{"compound": "C", "space_group": "Fd-3m", "system": "Be on C's site next to a vacancy of C, charge -3, spin 1/2, about Cs symmetry, nucleus: Be with 3 C at 1.78 to 1.82 Å, part of the defect, 2.2 Å from the atom with the most spin", "method": "hybrid DFT (HSE06)", "isotropic hyperfine coupling constant for ⁹Be [MHz]": 7.27, "⁹Be anisotropic hyperfine parameter b (A∥ = a + 2b) [MHz]": 0.54, "CQ(⁹Be) [MHz]": 0.39, "electric field gradient asymmetry parameter": 0.13, "atomic spin population (Voronoi partitioning) [electrons]": -0.005, "s-orbital spin population in the atom's PAW sphere [electrons]": -0.005}
{"compound": "GaN", "system": "Be replacing Ga neighboring Al replacing Ga, charge 0, spin 1/2, about Cs symmetry, nucleus: Be with 3 N at 1.71 Å, part of the defect, 2.68 Å from the atom with the most spin", "method": "hybrid DFT (HSE06)", "isotropic hyperfine coupling constant for ⁹Be [MHz]": 1.21, "⁹Be anisotropic hyperfine parameter b (A∥ = a + 2b) [MHz]": -0.54, "CQ(⁹Be) [MHz]": 2.10, "electric field gradient asymmetry parameter": 0.01, "atomic spin population (Voronoi partitioning) [electrons]": 0.006, "s-orbital spin population in the atom's PAW sphere [electrons]": -0.001}